Simulation summary

- Ga6AlNSb6 (space group Imm2): PET-OMAD-S (machine-learned potential) ΔHf -0.1 eV per atom
- Au5Ta (space group P-62m): PBEsol ΔHf -0.1 eV per atom
- YMg2AsO6 (space group R3): LDA ΔHf -2.8 eV per atom
- TaV5 (space group P-62m): r2SCAN-L ΔHf 0.3 eV per atom
- Al3Cu2Pt (space group P-3m1): LDA ΔHf -0.5 eV per atom
- Ga6S2OSe6 (space group Imm2): SevenNet-0 (machine-learned potential) ΔHf -0.7 eV per atom
- Ag6SrSi2 (space group P4/mmm): SCAN (remark: doubtful: it includes the strain energy of another functional's geometry) ΔHf -0.2 eV per atom
- BiFeLaBaO6 (space group Cm): PBEsol ΔHf -2.2 eV per atom
- Pd4RuSc5 (space group P4/mmm): AM05 ΔHf -0.8 eV per atom
- ZnBe2Se3 (space group Cc): LDA (remark: doubtful: it includes the strain energy of another functional's geometry) ΔHf -0.8 eV per atom
- BaSrMgGa2Sb4 (space group Cm): PBEsol ΔHf -0.6 eV per atom
- Ga2Ni4DyLa (space group P-6m2): PET-OMat-S (machine-learned potential) ΔHf -0.5 eV per atom